DFT results

Q: What does r²SCAN+rVV10 give for monoclinic TiNa3Cl7 (space group Cm)?
A: The cell volume per atom is 23.7 A^3/atom.

Q: What does r2SCAN give for monoclinic Rh3Ca2Si5 (space group C2/c)?
A: The formation enthalpy is -0.84 eV per atom.

Task: estimate the r2SCAN result for Na4Pt3 (space group P6/mmm).
Answer: reflectance at a wavelength of 450 nm 43 %, reflectance at a wavelength of 550 nm 46 %, reflectance at a wavelength of 633 nm 51 % and reflectance at a wavelength of 650 nm 52 %

Task: estimate the r²SCAN+rVV10 result for triclinic BaK2Br6 (space group P-1).
Answer: m*_DOS (electrons) 8.5 m0, Nc at room temperature 6.2e+20 per cm³, splitting between the lowest and second-lowest conduction bands 2.22 eV, mh* 4.2 m0, density of states effective mass of holes 8.0 m0 and hole effective density of states (Nv) at room temperature 5.7e+20 per cm³

Task: estimate the r²SCAN+rVV10 result for cubic Ca3PI3 (space group I4132).
Answer: mean net atomic charge of Ca from Bader analysis 1.48 e, mean net atomic charge of P from Bader analysis -2.06 e and mean net atomic charge of I from Bader analysis -0.79 e

Task: estimate the r2SCAN result for monoclinic Rh2SbAs (space group P21/m).
Answer: volume-normalized absorption cross section of a small nanosphere in water (400–700 nm) 13 μm²/μm³ and volume-normalized absorption cross section of a small nanosphere in water (700–1350 nm) 4.9 μm²/μm³

Q: What does r2SCAN give for monoclinic Al4Y3Ge2 (space group C2/m)?
A: The mean net atomic charge of Y from Bader analysis is 1.55 e and the mean net atomic charge of Ge from Bader analysis is -2.46 e.

Task: estimate the r²SCAN+rVV10 shifted to the HSE06 gap result for rhombohedral HgTl6Br8 (space group R-3).
Answer: n⊥c (λ = 589 nm) 2.36 and refractive index n in the crystallographic c direction at λ = 589 nm 2.39

Q: What does r²SCAN+rVV10 give for monoclinic TiTeSe (space group P2/m)?
A: The elastic constant C44 is 14.8 GPa, the elastic constant C55 is 11.0 GPa, the elastic constant C66 is 38.5 GPa, the elastic constant C15 is -3.9 GPa, the elastic constant C25 is 3.8 GPa and the elastic constant C35 is 2.5 GPa.

Q: What does r²SCAN+rVV10 give for orthorhombic AlLiS3O6Cl4 (space group Pnma)?
A: The shear modulus G is 5.3 GPa, the Young's modulus (Y) is 13.9 GPa, the transverse contraction ratio is 0.32, the calculated density is 2.07 g/cm3, the K is 12.5 GPa and the universal elastic anisotropy (AU) is 3.1.

Q: What does r²SCAN+rVV10 shifted to the HSE06 gap give for monoclinic Ga4Hg11P4Cl16 (space group C2/m)?
A: The n∞ is 2.17, the ion-clamped dielectric constant is 4.71, the index of refraction at 589 nm is 2.34, the birefringence in the long-wavelength limit is 0.367, the birefringence at a wavelength of 589 nm is 0.586 and the νd is 7.3.

Task: estimate the r²SCAN+rVV10 result for monoclinic Pu2AgRb3S6 (space group C2/m).
Answer: E_hull 45 meV atom⁻¹, cohesive energy 4.14 eV per atom, calculated density 5.39 g/cm3 and ΔHf (incl. SOC) -1.520 eV per atom

Q: What does r2SCAN give for tetragonal Sn2PtBaSi (space group I4mm)?
A: The reflectance at a wavelength of 450 nm is 55 %, the reflectance at a wavelength of 550 nm is 52 %, the reflectance at a wavelength of 633 nm is 51 % and the reflectance at a wavelength of 650 nm is 50 %.

Q: What does r²SCAN+rVV10 give for monoclinic BaRbPSe4 (space group P21/m)?
A: The effective mass of holes in the b direction is 0.34 m0, the m* of holes at 2° from the a-axis is 2.8 m0 and the hole mass 2° off the ab-plane normal is 16 m0.

Task: estimate the r²SCAN+U result for Ba2Cu2RhF12 (space group P-1).
Answer: formation enthalpy -2.72 eV per atom

Experimentally, CaSnO3 (GdFeO3-type perovskite, Pnma) has a bulk modulus of 163 GPa (isothermal, from high-pressure compression).
Task: estimate the r2SCAN result for orthorhombic calcium stannate (CaSnO3) (space group Imma).
Answer: pressure derivative of the band gap 65.4 meV/GPa, theoretical derivative of the band gap with respect to ln V -10.9 eV, theoretical V(∂Eg^dir/∂V) -9.66 eV and K 168 GPa

Q: What does r2SCAN give for monoclinic CoLa4Te (space group C2/c)?
A: The mean net atomic charge of La from Bader analysis is 0.78 e, the mean net atomic charge of Co from Bader analysis is -1.59 e and the mean net atomic charge of Te from Bader analysis is -1.51 e.

Q: What does r2SCAN give for orthorhombic In9Ni4Dy11 (space group Cmmm)?
A: The cell volume per atom is 23.3 A^3/atom.

Q: What does r²SCAN+rVV10 give for triclinic C14H17N3S (space group P-1)?
A: The Vzz(S) is 19.2 ×10²¹ V/m², the EFG asymmetry parameter η at the S site is 0.80, the abs(CQ) for S is 32.2 MHz and the S NQR frequency ν_NQR (highest line) is 17.7 MHz.

Task: estimate the r2SCAN result for Zr2Zn2In (space group P4/mbm).
Answer: unscreened Drude plasma frequency ħω_p 2.69 eV, unscreened plasma energy (minimum over polarisation directions) 2.36 eV, position of the lowest plasmon resonance 6.21 eV, solar absorptance at zero transmittance 45 %, T_lum (film thickness 10 nm) 23 % and hyperbolic bandwidth 0.00 eV

Q: What does r2SCAN give for Zr3NiCu2 (space group Cmmm)?
A: The DOS at EF is 0.85 per eV per atom.

Task: estimate the r2SCAN result for tetragonal Ga4IrNi3 (space group I4/mmm).
Answer: shortest Ni–Ga bond length 2.46 Å and shortest Ir–Ga bond length 2.58 Å

Task: estimate the r2SCAN result for tetragonal Eu2H2ICl (space group P4mm).
Answer: net spin moment 2.33 Bohr magnetons per atom

Q: What does r2SCAN give for tetragonal CuNi3 (space group I4/mmm)?
A: The DOS at EF is 0.84 per eV per atom.